DFT results

C9H11N3O3S2 (space group P-1) / r2SCAN+rVV10 / density of states effective mass for electrons 7.0 m_0 / effective density of states for electrons at T = 300 K 4.6e+20 cm^-3 / energy difference between the first and second conduction bands 0.13 eV / m_h* 7.9 m_0 / hole DOS mass m_dh 5.6 m_0 / effective density of states for holes at T = 300 K 3.3e+20 cm^-3
CsNa2TlCl6 (space group R3) / r2SCAN+rVV10 / density of states effective mass for electrons 1.3 m_0 / effective density of states for electrons at T = 300 K 3.9e+19 cm^-3 / energy difference between the first and second conduction bands 3.80 eV / m_h* 5.5 m_0 / hole DOS mass m_dh 14 m_0 / effective density of states for holes at T = 300 K 1.3e+21 cm^-3
orthorhombic KNaP3 (space group Fmmm, No. 69) / DFT (r2SCAN) / density of states effective mass for electrons 0.52 m_0 / effective density of states for electrons at T = 300 K 9.4e+18 cm^-3 / energy difference between the first and second conduction bands 0.30 eV / m_h* 0.60 m_0 / hole DOS mass m_dh 0.98 m_0 / effective density of states for holes at T = 300 K 2.4e+19 cm^-3
triclinic C10H7BrN2O2 (space group P-1, No. 2) / r2SCAN+rVV10 / density of states effective mass for electrons 4.9 m_0 / effective density of states for electrons at T = 300 K 2.7e+20 cm^-3 / energy difference between the first and second conduction bands 0.08 eV / m_h* 6.6 m_0 / hole DOS mass m_dh 8.3 m_0 / effective density of states for holes at T = 300 K 6e+20 cm^-3
Na2TiOS2 (space group P21/c) / DFT (r2SCAN) / density of states effective mass for electrons 12 m_0 / effective density of states for electrons at T = 300 K 1e+21 cm^-3 / energy difference between the first and second conduction bands 0.00 eV / m_h* 3.8 m_0 / hole DOS mass m_dh 4.0 m_0 / effective density of states for holes at T = 300 K 2e+20 cm^-3
orthorhombic KNbTeO6 (space group Ima2, No. 46) / DFT (r2SCAN) / density of states effective mass for electrons 1.3 m_0 / effective density of states for electrons at T = 300 K 3.7e+19 cm^-3 / energy difference between the first and second conduction bands 1.31 eV / m_h* 2.8 m_0 / hole DOS mass m_dh 4.8 m_0 / effective density of states for holes at T = 300 K 2.7e+20 cm^-3
triclinic V3O4F2 (space group P-1, No. 2) / r2SCAN+U / density of states effective mass for electrons 3.3 m_0 / effective density of states for electrons at T = 300 K 1.5e+20 cm^-3 / splitting between the lowest CB and the next like-spin CB 0.01 eV / spin splitting between the conduction band edges 1.19 eV / m_h* 4.2 m_0 / hole DOS mass m_dh 3.1 m_0
monoclinic Ca5PaN5 (space group C2/m, No. 12) / DFT (r2SCAN) / density of states effective mass for electrons 0.45 m_0 / effective density of states for electrons at T = 300 K 7.6e+18 cm^-3 / energy difference between the first and second conduction bands 1.85 eV / m_h* 0.79 m_0 / hole DOS mass m_dh 5.9 m_0 / effective density of states for holes at T = 300 K 3.6e+20 cm^-3